With GGA-PBEsol, we obtain for the band of the skeletal bend at CH bonded to two C and Ru (mixed with the bend of CH bonded to two C and Ru; skeletal bend at Ru bonded to five C and two O; the higher in wavenumber of 2 such; one mode per cell) at the reacting site before the step O-Ru(C5H5)* + H2O → O-Ru(OH)* + CpH (earlier: RuCp2 binds at O-H and loses Cp as CpH) on hydroxylated (101) face of α-cristobalite SiO₂ with 4.9 OH nm⁻² present as single silanols (lateral cell size 1.6 nm²) (remark: not checked against measurements) an infrared intensity I⊥ (per cell, field perpendicular to the surface plane) of 2.5 km/mol.